DFT results

Sb2AlP2As in P3m1 was studied in DFT-PBE (remark: doubtful: the gap is so narrow that the bands may be inverted), where its electron effective mass equals 0.42 electron masses.
Nb<sub>2</sub>Mo<sub>2</sub>SSe<sub>7</sub> in P3m1 was studied in PBE+rVV10L (remark: doubtful), where its density of states within about 0.4 eV of the Fermi level equals 0.384 states/eV per atom.
L10 platinum manganese was studied in revPBE (remark: not the ground state), where its density of states within about 0.2 eV of the Fermi level equals 0.523 states/eV per atom, its mean Fermi velocity equals 5.329 10⁵ m/s, its spin polarisation near the Fermi level equals -12.22 % and its largest spin moment on one atom equals 3.687 μB. In the lab, it shows an ordered moment of 4.3 μB (for Mn, atomically ordered).
Within DFT-PBEsol, CuZrWO<sub>6</sub> in P4<sub>2</sub>nm ((110) biaxial strain, ε = +1%) is found to have a volume of 11.6 Å³ per atom.
Pb<sub>6</sub>SeS<sub>5</sub> in C2/m ((010) biaxial strain, ε = +0.75%) was studied in DFT (LDA), where its energy relative to the unstrained cell equals 0.808 meV/atom and its mean in-plane stress, positive in tension equals 0.766 GPa.
SnGeSi<sub>2</sub>O<sub>8</sub> in Pmmm ((001) biaxial strain, ε = +2%) was studied in DFT-PBEsol, where its electron effective mass equals 0.27 electron masses.
Within GFN1-xTB (tight binding), AlB<sub>5</sub>N<sub>6</sub> in R3 (at 4 GPa) is found to have a volume of 6.7 Å³ per atom.
In2Ge2O7 in Fd-3m (+3.6% biaxial strain in the (001) plane, other dimensions held) was studied in DFT-r2SCAN, where its mean distance to the nearest neighbour equals 1.991 Å, its shortest distance from In to its first shell of neighbours equals 2.163 Å and its longest distance from In to its first shell of neighbours equals 2.163 Å.
ordered PdSi<sub>0.5</sub>Ge<sub>0.5</sub> in P2<sub>1</sub> (-3% uniaxial deformation along [010]) was studied in DFT-PBE (remark: doubtful), where its longest distance from Pd to its first shell of neighbours equals 3.267 Å.
cubic perovskite KNiF3 in Pm-3m (+0.75% biaxial strain in the (001) plane) was studied in DFT-PBE (remark: not the ground state), where its lowest optical phonon at the zone centre (negative if imaginary) equals 122.5 cm⁻¹.
Within DFT-PBE, Al<sub>6</sub>P<sub>3</sub>As<sub>2</sub>Sb in C2 (+2.4% shear deformation between [010] and [001]) is found to have a calculated band gap of 0.90 eV.
Within DFT-PBE, LaPt in Cmcm (with the lattice vectors of ZrPt) is found to have a density of states within about 0.2 eV of the Fermi level of 0.577 states/eV per atom and a mean Fermi velocity of 6.178 10⁵ m/s.
Within DFT-PBE, AlCo in Pm-3m (with the lattice vectors of TiCo) is found to have a density of states within about 0.2 eV of the Fermi level of 0.562 states/eV per atom, a mean Fermi velocity of 2.438 10⁵ m/s, a shear modulus (Hill average) of 65.20 GPa, a Young's modulus (Hill average) of 158.1 GPa, an elastic constant C11 of 147.0 GPa and an elastic constant C12 of 64.12 GPa. As measured, unstrained AlCo (B2, Pm-3m) has a Young's modulus of 300 GPa (250 K).
RuGe in Pm-3m was studied in DFT-PBE, where its volume equals 14.0 Å³ per atom.
Within DFT (LDA), GaB5N4As2 in Amm2 (on the lattice of GaB5N4P2) is found to have a density of states within about 0.4 eV of the Fermi level of 0.082 states/eV per atom.
Within DFT-PBE, Mn<sub>2</sub>FePd in P4/mmm is found to have a calculated band gap of 0.00 eV.